Calculated properties

crystal  space group  system  functional  remark  result
C$_2$SiW(11$\bar{2}$0) surface  P3m1  7.7 Å film  r2SCAN  doubtful: it includes the strain energy of another functional's geometry  specific surface energy 2.15 J/m²
HfSi$_6$Ta$_2$  C222  -  r2SCAN  -  atomic volume 14.9 Å3/atom